Computed values

At the GGA-PBE level, B2Hf2Ir3Pt3 (space group P4mm, no. 99) shows a computed band gap of 0.00 eV.